First-principles data

tetragonal BeGaAlTe4 in I-4, no. 82
functional: HSE06
volume: 29 Å³ per atom

In2Al2N3P in Cm, +1.5% uniaxial strain along [001]
functional: AM05
energy relative to the unstrained cell: 1.619 meV/atom
uniaxial stress, positive in tension: 2.319 GPa

tetragonal Ta8Co3C in P422, no. 89
functional: PBEsol
remark: without LO-TO splitting
top optical phonon: 376 cm⁻¹

orthorhombic VMnAl2 in Imm2, no. 44
functional: HISS
volume: 12 Å³ per atom